Calculated properties

BaPdCuGa (space group R3m) by SevenNet-0 (machine-learned potential) => softest optical mode frequency at q = 0 (negative if unstable) 54.63 cm^-1
Ba2N6BrF (space group Pm) by PET-MAD-S 1.6 (machine-learned potential) => softest optical mode frequency at q = 0 (negative if unstable) 50.56 cm^-1
In5P2As2Sb (space group C2) by GFN1-xTB (tight binding) => softest optical mode frequency at q = 0 (negative if unstable) 31.76 cm^-1
MoCo5Pt6 (space group Immm) by EAM (force field) => softest optical mode frequency at q = 0 (negative if unstable) 63.90 cm^-1
ZrFe2Sb (space group P6_3/mmc) by DFT (PBEsol) (remark: not the ground state) => softest optical mode frequency at q = 0 (negative if unstable) 104.5 cm^-1
Ta6FeP2 (space group P-62m) by DFT (PBEsol) => softest optical mode frequency at q = 0 (negative if unstable) 41.84 cm^-1
Mg4Sn3S7 (space group Imm2) by DFT (PBEsol) => softest optical mode frequency at q = 0 (negative if unstable) -50.85 cm^-1
MoNi7 (space group Fm-3m) by MACE-MPA-0 (machine-learned potential) => softest optical mode frequency at q = 0 (negative if unstable) 94.16 cm^-1
SrPt2P2 (space group I4/mmm) by PET-OMat-S (machine-learned potential) => softest optical mode frequency at q = 0 (negative if unstable) -63.53 cm^-1
CaK2I4 (space group C2/m) by DFT (PBEsol) => softest optical mode frequency at q = 0 (negative if unstable) 35.21 cm^-1
UNi5 (space group F-43m), ε_biax = +1% in the (001) plane by MACE-MPA-0 (machine-learned potential) => softest optical mode frequency at q = 0 (negative if unstable) 58.87 cm^-1
LuTeSe2O (space group P4/nmm) by MACE-MPA-0 (machine-learned potential) => softest optical mode frequency at q = 0 (negative if unstable) 23.32 cm^-1